Computed values

formula & symmetry & system & method & remark & result & experiment \\
\hline
B₂Al₄As₅P & P3m1 & - & DFT (PBEsol) & doubtful: the gap is so narrow that the bands may be inverted & hole mass (harmonic mean over directions) 0.234 m_e & - \\
InGaSSe2 & P3m1 & - & r²SCAN+rVV10 & - & density 5.419 g/cm³; mean distance to the nearest neighbour 2.589 Å; lattice constant a 3.773 Å; lattice constant c 9.310 Å; mean distance from the Ga site to its 6 nearest neighbours 2.618 Å & - \\
CuCo₂Ni & I4̄m2 & - & PBEsol+DMFT & - & largest lasting moment of a d shell in the paramagnet 1.131 μB; largest instantaneous moment of a d shell 1.686 μB; mass enhancement of the quasiparticles 2.869 & - \\
Au₃Sn & Fm3̄m & - & DFT (r2SCAN) & - & lowest optical phonon at the zone centre (negative if imaginary) 74.20 cm⁻¹ & - \\
AuAl₃In₂Se₈ & P4̄ & constrained to the AgAl₃In₂Se₈ lattice & HLE16 & - & mean electron mass 0.30 m_e & - \\
PuGa₂ & P6/mmm & +0.75% isotropic strain within the (112̄0) plane & DFT (PBEsol) & - & density of states within about 0.2 eV of the Fermi level 2.079 states/eV per atom; mean Fermi velocity 1.383 10⁵ m/s; spin polarisation near the Fermi level 70.25 %; largest spin moment on one atom 5.229 μB; energy relative to the unstrained cell 0.593 meV/atom; mean in-plane stress, positive in tension 1.027 GPa & - \\
SnMo₃S₆Te₂ & P3m1 & - & r²SCAN+D3(BJ) & - & volume 21 Å³/atom & - \\
orthorhombic FeSi₂ & - & at p = 2 GPa & OFR2 & - & mean electron mass 6.02 m_e & - \\
TiNb₃CN₃ & R3m & -3% isotropic strain within the (101̄0) plane & rev-vdW-DF2 & - & density of states within about 0.2 eV of the Fermi level 0.363 states/eV per atom & - \\
Ti₆Co₄Si₃Ge₃ & Amm2 & constrained to the Hf₆Co₄Si₃Ge₃ lattice & DFT (PBEsol) & - & density of states within about 0.4 eV of the Fermi level 0.900 states/eV per atom & - \\
PdPt₄Ni₃ & I4/mmm & - & DFT (PBEsol) & without LO-TO splitting & top optical phonon 250 cm-1 & - \\
Sr₂SiGeH₁₂ & R3̄m & +1.2% isotropic strain within the (0001) plane & DFT (r2SCAN) & - & calculated band gap 1.5 eV & - \\
Hf5IrIn4 & P4/mmm & - & PET-OMat-S (machine-learned potential) & - & volume 21 Å³/atom & - \\
CdSiAs₂ & Ama2 & - & hybrid DFT (HSE06) & doubtful: it includes the strain energy of another functional's geometry & energy of formation -0.1 eV/atom & CdSiAs2 (I-42d): formation enthalpy = -74.5 kJ/mol \\
InGa₃Te₂Se₂ & Cm & uniaxial strain ε = -1% along [010] & HSE06+D3 & - & volume 29 Å³/atom & - \\
PuB12 & Fm-3m & - & DFT (PBEsol) & - & lattice constant a 7.417 Å; density 6.085 g/cm³; mean distance to the nearest neighbour 1.778 Å; shortest distance from B to its first shell of neighbours 1.697 Å; longest distance from B to its first shell of neighbours 1.774 Å & a = 7.484 Å (fcc), density = 5.842 g/cm³ (fcc) \\
Ti₄InAs₃ & P6₃/mmc & - & DFT (r2SCAN) & - & volume 18 Å³/atom & - \\
Pd₁₂CoSn₃ & P4/mmm & - & DFT (r2SCAN) & - & density of states within about 0.4 eV of the Fermi level 0.548 states/eV per atom; spin polarisation near the Fermi level -8.23 %; largest spin moment on one atom 2.336 μB & - \\
ordered Zr₃Ga₀.₅Al₀.₅ & P6̄m2 & - & HSEsol & - & calculated band gap 0.0 eV & - \\
ScAuIn & P6̄2m & - & optPBE-vdW & - & volume 21 Å³/atom & - \\
MoRhNi2 & P4/mmm & - & DFT (r2SCAN) & - & density 10.49 g/cm³; mean distance to the nearest neighbour 2.602 Å; lattice constant a 3.680 Å; lattice constant c 3.698 Å; mean distance from the Mo site to its 12 nearest neighbours 2.606 Å & - \\
InSbSSe₂ & P3m1 & - & rev-vdW-DF2 & - & volume 26 Å³/atom & - \\
Cr₃Al₄ & I4/mmm & -2.4% isotropic strain within the (001) plane & DFT (PBEsol) & - & energy relative to the unstrained cell 11.71 meV/atom; mean in-plane stress, positive in tension -5.862 GPa & - \\
Pt5CuAl4 & P4/mmm & - & PET-OMat-S (machine-learned potential) & without LO-TO splitting & top optical phonon 352 cm-1 & - \\
Ta3W2Mo3 & Imm2 & - & N12 & doubtful: it includes the strain energy of another functional's geometry & energy of formation -0.1 eV/atom & - \\
Lu₂Si₂O₇ & C2/m & at p = 1.5 GPa & TM & - & hole mass (harmonic mean over directions) 2.655 m_e & - \\
LaCoH6 & R-3m & - & PBEsol+SOC & - & mean electron mass 0.71 m_e & - \\
V₂RuIrRh₈ & C2/m & +3.6% shear deformation between [100] and [010] & DFT (r2SCAN) & - & density of states within about 0.4 eV of the Fermi level 0.890 states/eV per atom; energy relative to the unstrained cell 11.72 meV/atom; shear stress 7.831 GPa & - \\
TaTi₂Si₃C₆ & P3m1 & - & PET-OMat-S (machine-learned potential) & - & shear modulus (Hill average) 76.02 GPa; Young's modulus (Hill average) 199.7 GPa; elastic constant C11 320.0 GPa; elastic constant C12 103.7 GPa; elastic constant C13 104.9 GPa; elastic constant C33 338.6 GPa & - \\
YGe3 & Cmcm & at 2 GPa & r²SCAN+SOC & - & volume 20 Å³/atom & - \\
LaPdSi₂ & Cmcm & - & DFT (PBEsol) & - & density of states within about 0.2 eV of the Fermi level 0.403 states/eV per atom & - \\
Ga4PAsSb2 & Amm2 & at 1.5 GPa & WC & - & volume 25 Å³/atom & - \\